Calculated properties

r²SCAN+rVV10 run on ordered InSe₀.₇₅S₀.₂₅ in P2/m, 2D sheet, 2 layers finished: calculated Eg^dir = 1.591 eV
HSE run on (110) RuCo₄Al₅ surface in P4/mmm, 8.1 Å film finished: work function φ = 4.75 eV
GGA-PBEsol run on Ge₅SSe₃Te in R3m (remark: doubtful: the gap is so narrow that the bands may be inverted) finished: hole effective mass (harmonic mean over directions) = 0.259 m_e
PET-OMat-S (machine-learned potential) run on Ag₂HgSeI₂ in Cmc2₁ finished: Debye temperature (elastic) = 97.95 K